Q: What does GGA-PBEsol give for neutral N at an interstitial site in Fe2Ni (Immm) (27 atoms per supercell)?
A: The maximum change in position of a host atom is 0.139 Å.

Task: estimate the LDA result for a two-dimensional structure of Cl2I2MnNi (Cm) (1L) (remark: doubtful).
Answer: workfunction 5.7 eV

Q: What does rev-vdW-DF2 give for an As substitutional on Se (next to 3 Mo) in Mo2S4Se2W (P3m1) (substituted fraction x = 1/8)?
A: The a-axis lattice constant is 3.225 Å, the cell length c is 18.51 Å, the average distance from the impurity site to the 3 nearest atoms is 2.549 Å and the lattice volume change on a per-atom basis is -0.930 %.

Task: estimate the GGA-PBEsol result for a neutral V vacancy in LiMgVO4 (Cmcm) (28-atom cell) (remark: doubtful).
Answer: net spin magnetisation per cell 5 μ_B

Q: What does GGA-PBEsol give for the (010) surface of Ge2BiSbTe5 (Cm) (12.1 Å film)?
A: The electron affinity (EA) is 4.1 eV.

Q: What does r²SCAN give for the neutral C vacancy (next to 1 Si and 3 Ta) in C2SiTa (P6_3mc) (vs. pure elements, 32 atoms/cell) (remark: doubtful: it includes the strain energy of another functional's geometry)?
A: The ΔEf is 1.1 eV.

Q: What does rev-vdW-DF2 give for La substituting for Y in YB2C2 (P4/mbm) (1 in 8)?
A: The density of electronic states g(E) within roughly 0.4 eV on either side of the Fermi level is 0.176 states/eV per atom.

Task: estimate the optB88-vdW result for the neutral Ti vacancy (site 2 of 2) in C2InSbTi4 (P-6m2) (vs. pure elements, 32 atoms/cell) (remark: doubtful: it includes the strain energy of another functional's geometry).
Answer: ΔEf 4.4 eV

Task: estimate the GGA-PBEsol result for a sheet of C (remark: doubtful).
Answer: workfunction 4.3 eV

Q: What does GGA-PBE give for Ta substituting for Nb in NbW2CN2 (P3m1) (1 in 4)?
A: The ΔE_sub is 0.1 eV.

Q: What does WC give for the (100) surface of Cd2ZnS2Se (Imm2) (4.1 Å film)?
A: The electron affinity (EA) is 3.5 eV.

Q: What does GGA-PBE give for an As substitutional on Se in MgSSeZn (Pmm2) (12.5% As doping)?
A: The net spin magnetisation per cell is 0.998 μ_B and the largest atomic spin magnetic moment is 0.300 μ_B.